Simulation summary

tantalum trialuminide (Al3Ta) in #139, D0_22 structure by PBEsol + defect scattering theory (remark: not checked against measurements; only the initial slope, as a whole at.% may add far less; spin-orbit coupling would change it) → dilute-limit residual resistivity increase per at.% of excess Al, off-stoichiometry accommodated by vacancies on the Ta sublattice 97.9 μΩ·cm